tetragonal GeTaY in P4/nmm was studied in r²SCAN+rVV10, where its formation enthalpy equals -0.71 eV atom⁻¹.